compound  symmetry  case  functional  remark  calculated band gap [eV]  experimental value
Ba$_2$ScBiO$_6$  Fm$\bar{3}$m, cubic  -  DD-r2SCANH  -  4.24  -
TaMo$_2$Si$_3$C$_6$  P3m1, trigonal  -  HSE06  -  0.00  -
indium(I) selenide (In$_2$Se)  C2/m, monoclinic  +2.4% equibiaxial strain in (100)  HSE06  -  0.00  -
Mg$_8$TiSi$_3$Se$_{16}$  Pm, monoclinic  -  GW (G0W0@r2SCAN)  -  3.23  -
SbNO  I2$_1$2$_1$2$_1$, orthorhombic  -4.5% strain along [001], no Poisson relaxation  r2SCANh  -  2.39  -
Ti$_3$Ta$_2$NbGe$_4$  Amm2, orthorhombic  -  SOGGA  -  0.00  -
ordered Mo$_{0.5}$W$_{0.5}$O$_3$  P4mm, tetragonal  -2.4% strain along [110], no Poisson relaxation  HSE06@PBE  -  1.45  -
Pt3ZrTeSe7  P3m1  -  LDA  -  0.00  -
Sc$_4$ZrNi$_5$  P4/mmm, tetragonal  -  PBEsol  -  0.00  -
C$_{14}$H$_{16}$Cu$_2$N$_8$S$_4$  P$\bar{1}$, triclinic  external pressure of 1.5 GPa  PBEsol+SOC  -  0.21  -
VPtTe$_4$  P2/m, monoclinic  -  HSE06+D3(BJ)  -  0.00  -
Sc$_3$UCo$_6$Ge$_2$  P3m1, trigonal  -  HISS  -  0.00  -
LaLuCu$_2$O$_6$  R32, rhombohedral  external pressure of 8 GPa  HSE06  -  0.00  -
Cs$_4$Au$_2$PBi  Amm2, orthorhombic  -  HSEsol  -  1.46  -
Ti$_3$Nb$_2$VGeSi$_2$  Amm2, orthorhombic  -  HSE06  -  0.00  -
AgBr$_3$  R$\bar{3}$m, rhombohedral  -  B3LYP  -  1.54  -
AlAsO4  Cmcm  -  HSE06  -  5.03  -
V$_2$AlO$_6$  C2/m, monoclinic  at the lattice parameters of V$_2$InO$_6$  PBEsol+DMFT  -  0.00  -
Fe8Au  Immm  spins ferromagnetic  WC  -  0.00  -
Au$_2$NiSn  P4/nmm, tetragonal  -  HSE12  doubtful: it relaxed to a cell whose proportions differ from the given one's by over 8%  0.00  -
ilmenite nickel titanium oxide  R$\bar{3}$, rhombohedral  R$\bar{3}$ ordered phase, 25% dissimilar pairs  PBEsol+DMFT  -  3.12  -
Hf$_4$Mn$_2$Fe$_3$Co$_3$  R$\bar{3}$m, rhombohedral  -  PBEsol+DMFT  -  0.00  -
Cu$_2$CdSiTe$_4$  Ama2, orthorhombic  -  HSE06  -  1.24  -
Cd3SnTe3S  Cm  -  HSE06  -  1.12  -
Ag$_3$NO$_3$Se  R3c, rhombohedral  +0.5% uniaxial deformation along [1$\bar{1}$00]  LAK  -  1.04  -
PbAu$_2$SiS$_4$  I222, orthorhombic  -  HSE06  -  2.34  -
Hf2Mn2N  Cmmm  on the lattice of Hf2Ti2N  r²SCAN  -  0.00  -
RbIBr$_6$  P$\bar{1}$, triclinic  -  RS-DDH  -  3.33  -
zinc-blende SiGe  F-43m  -3.6% uniaxial strain along [001], other dimensions held  HSE06  -  0.62  Si0.5Ge0.5 (alloy, amorphous): optical gap 1.45 eV (film, hydrogenated a-Si,Ge:H, about 50 at.% Ge, glow discharge, Tauc plot)
AgAuSrO$_2$  C2/c, monoclinic  -  PBE0  -  3.29  -
C$_3$H$_5$N$_9$  P$\bar{1}$, triclinic  biaxially strained by +3% in the (001) plane, cell otherwise fixed  r2SCAN+D3(BJ)  -  3.64  -
C$_{17}$H$_{22}$B$_{10}$  P$\bar{1}$, triclinic  external pressure of 2 GPa  r2SCAN+D3(BJ)-ATM  -  1.94  -